Calculated properties

## unsupported (010) nanosheet comprising 6 cationic layers of orthorhombic Pca21-Hf$_{0.5}$Zr$_{0.5}$O$_2$, alternating hafnium and zirconium planes, polar along c, oxygen atoms added in peroxide form, 2 for every 27 Å² of each face
HSE06 on r²SCAN+rVV10 geometries results
remark: this method missed its lab check; the k-mesh can miss a band edge
ionisation energy from the bulk band edge (face with the higher vacuum level): 10.28 eV
bulk-based ionization potential (IP) of the surface with lower E$_{vac}$: 8.98 eV